rev-vdW-DF2 gives CH adsorbed on the Ir(111) surface with 7.8 preadsorbed CH per nm² (1.03 nm² cell) a shortest bond from adsorbate C to surface Ir of 2.00 Å and a C-H bond length within the adsorbate of 1.10 Å.
rev-vdW-DF2 predicts that SiClCH2CHCH2 on the silicon-terminated IrSi(011) surface, Miller index referred to axes b < a < c has a shortest bond from adsorbate C to surface Ir of 2.18 Å, a shortest bond from adsorbate C to surface Si of 1.91 Å, a shortest bond from adsorbate Si to surface Ir of 2.34 Å, a longest C-C bond length within the adsorbate of 1.53 Å, a C-Si bond length within the adsorbate of 1.90 Å and a Si-Cl bond length within the adsorbate of 2.11 Å.
rev-vdW-DF2 gives CH3NCH2 on the Al/Ir-terminated (110) surface of IrAl a shortest bond from adsorbate C to surface Ir of 2.14 Å, a shortest bond from adsorbate N to surface Al of 1.94 Å, a shortest bond from adsorbate N to surface Ir of 2.19 Å, a longest C-H bond length within the adsorbate of 1.11 Å and a C-N bond length within the adsorbate of 1.47 Å.